First-principles data

Crystal  Space group  System  Theory  Result
Ta₁₀Nb₃  P1̄, no. 2  -  HSE06  density of states within about 0.4 eV of the Fermi energy 1.082 states/eV per atom
CaH₂F₄  Fddd, no. 70  (0 1 0) surface plane, 7.5 Å slab  LDA  electron affinity (EA) 1.9 eV
V  Pm-3n  neutral O interstitial, 32-atom cell  HSE06  density of states within about 0.4 eV of the Fermi energy 0.657 states/eV per atom
Sc₄BiAsSe₂  P2/m, no. 10  neutral Se vacancy defect (site 2 of 2), 32-atom host supercell, chemical potentials taken from the elemental phases  PBEsol  formation enthalpy 4.0 eV